{"compound": "film of a-Hf0.8Sm0.2O1.9 on gallium nitride", "method": "r²SCAN with hybrid band edges", "remark": "a learned potential made the glass; this method failed a lab check: barrier for electrons; 4f levels left out", "conduction band offset (barrier for electrons) [eV]": 1.78}
{"compound": "thallium(10-11) (P63/mmc) contact on osmium monosilicide (100) (P213)", "method": "r²SCAN+rVV10 with HSE06 band edges", "remark": "this method failed a lab check: a barrier's change between two metals on one substrate", "n-SBH [eV]": 0.72, "p-SBH [eV]": 0.07}
{"compound": "Zr6FeAl2/4H-SiC(0001) Schottky junction", "method": "r²SCAN with HSE06 band edges", "remark": "this method failed its lab check", "n-SBH [eV]": 0.70, "p-SBH [eV]": 2.44}
{"compound": "osmium(0001)–La-ended lanthanum oxyorthosilicate (010) (X1 oxyorthosilicate type) interface", "method": "r²SCAN+rVV10 with HSE06 band edges", "n-SBH [eV]": 2.59}
{"compound": "cobalt aluminide/3C-SiC(001) Schottky junction", "method": "r²SCAN with HSE06 band edges", "remark": "this method failed its lab check", "n-SBH [eV]": 0.30, "p-SBH [eV]": 1.92}
{"compound": "Co2MnSi(111) (Fm-3m) contact on InGaO3(0001) (P63/mmc)", "method": "r²SCAN+rVV10 with HSE06 band edges", "remark": "this method failed a lab check: a barrier's change between two metals on one substrate", "n-SBH [eV]": -0.13, "p-SBH [eV]": 3.43}
{"compound": "cobalt aluminide/β-Ga2O3(001) Schottky junction", "method": "r²SCAN with HSE06 band edges", "remark": "this method failed its lab check", "n-SBH [eV]": -0.03, "p-SBH [eV]": 4.22}
{"compound": "film of a-SmTaO4 on 4H-SiC", "method": "r²SCAN with hybrid band edges", "remark": "a learned potential made the glass; this method failed a lab check: barrier for electrons; 4f levels left out", "conduction band offset (barrier for electrons) [eV]": 0.351}
{"compound": "manganese arsenide (10-10) (P63/mmc) contact on Ga2AsP(100) (P-4m2) [zincblende (110)]", "method": "r²SCAN+rVV10 with HSE06 band edges", "remark": "this method failed a lab check: a barrier's change between two metals on one substrate", "n-SBH [eV]": 1.21, "p-SBH [eV]": 0.55}
{"compound": "La10Si8O3(10-10) (P6/mmm) contact on strontium metaniobate (101) (P21/c)", "method": "r²SCAN+rVV10 with HSE06 band edges", "remark": "this method failed a lab check: a barrier's change between two metals on one substrate", "n-SBH [eV]": 0.19, "p-SBH [eV]": 4.32}
{"compound": "CoGa(110) (Pm-3m) contact on KPrS2(10-14) (R-3m)", "method": "r²SCAN+rVV10 with HSE06 band edges", "remark": "this method failed a lab check: a barrier's change between two metals on one substrate; 4f levels left out", "n-SBH [eV]": 0.64, "p-SBH [eV]": 2.43}
{"compound": "RhGa/cadmium telluride (110) Schottky junction", "method": "r²SCAN with HSE06 band edges", "remark": "this method failed its lab check", "n-SBH [eV]": 0.20, "p-SBH [eV]": 1.04}
{"compound": "FeCo(110) (Pm-3m) contact on antimony selenide (100) (Pnma)", "method": "r²SCAN+rVV10 with HSE06 band edges", "remark": "this method failed a lab check: a barrier's change between two metals on one substrate", "n-SBH [eV]": 0.61, "p-SBH [eV]": 0.74}
{"compound": "neodymium monoselenide (100) (Fm-3m) contact on barium calcium tungstate (110) (I4/m)", "method": "r²SCAN+rVV10 with HSE06 band edges", "remark": "this method failed a lab check: a barrier's change between two metals on one substrate; 4f levels left out", "n-SBH [eV]": 0.13, "p-SBH [eV]": 4.12}
{"compound": "palladium silicide/aluminum antimonide (001) Schottky junction", "method": "r²SCAN with HSE06 band edges", "remark": "this method failed a lab check: a barrier's change between two contacts on one III–V crystal; this method failed a lab check: a barrier's change between two nitrides or other such compounds on Si or Ge", "n-SBH [eV]": 0.91, "p-SBH [eV]": 0.66}
{"compound": "P63/mmc C(0001) on P63/mmc MoTe2(0001)", "method": "r²SCAN+rVV10 with HSE06 band edges", "remark": "this method failed a lab check: a barrier's change between two metals on one substrate", "n-SBH [eV]": 0.63, "p-SBH [eV]": 0.58}